Q: What does r²SCAN+rVV10 give for monoclinic Sr₂PuBr₆ [C2/m, monoclinic]?
A: The Pu magnetic moment is 5.53 μ_B.